First-principles data

a-HfO2 slab with 6.7 surface OH per nm², reaction O-H* + HfCpCl3 → O-HfCl3* + CpH (HfCpCl3 = trichloro(cyclopentadienyl)hafnium) at a full inhibitor layer of acetylacetone (enol) (bound by Hacac + OH* → C5H7O2* + H2O; 3.3 per nm²), A = 1.19 nm² per cell by optB88-vdW//r2SCAN+rVV10 (remark: not checked against measurements; a surface atom is drawn up, over an unknown barrier; one patch of a glass that a learned potential made) => reaction energy to the adsorbed products, relative to the separated reactants 0.08 eV, reaction energy from the separated reactants to the separated products 0.64 eV
bare Cu(111), reaction Ru(chd)(CO)3 → Ru(chd)(CO)2* + CO* (Ru(chd)(CO)3 = tricarbonyl(1,3-cyclohexadiene)ruthenium) at a full inhibitor layer of acetic acid (bound by AcOH → C2H3O2* + ½ H2; 6.7 per nm²), less one molecule per cell,, 1.48 nm² cell by rev-vdW-DF2//r2SCAN+rVV10 (remark: not checked against measurements) => reaction energy to the adsorbed products, relative to the separated reactants 0.55 eV
clean TiN(100), reaction MoO2Cl2 → MoO2Cl* + Cl* at a full inhibitor layer of methanethiol (bound by MeSH → CH3S* + ½ H2; 6.2 per nm²), A = 1.78 nm² per cell by rev-vdW-DF2//r2SCAN+rVV10 (remark: not checked against measurements; a product has no bond to the surface, and might desorb; other bonds change too) => reaction energy to the adsorbed products, relative to the separated reactants -0.62 eV
dried a-SiO2 with strained, exposed Si sites and 1.4 free OH/nm², reaction Ru(EtCp)2 → RuC14H17* + H* (Ru(EtCp)2 = bis(ethylcyclopentadienyl)ruthenium) at a full inhibitor layer of (dimethylamino)trimethylsilane (bound by SiMe3(NMe2) → SiC3H9* + C2H6N*; 0.7 per nm²), A = 1.45 nm² per cell by optB88-vdW//r2SCAN+rVV10 (remark: not checked against measurements; one patch of a glass that a learned potential made; the slab has a lower form) => reaction energy to the adsorbed products, relative to the separated reactants -0.33 eV
bare Ru(0001), reaction Ru(tmm)(CO)3 → C7H5O3Ru* + H* (by C-H scission; Ru(tmm)(CO)3 = tricarbonyl(trimethylenemethane)ruthenium) at a full inhibitor layer of CF3C2H4SH (bound by CF3C2H4SH → C3H4SF3* + ½ H2; 5.7 per nm²), less one molecule per cell,, 1.57 nm² cell by r2SCAN+rVV10 (remark: not checked against measurements; the inhibitors move aside, over an unknown barrier; the reference layer relaxed to a lower form) => reaction energy to the adsorbed products, relative to the separated reactants 0.81 eV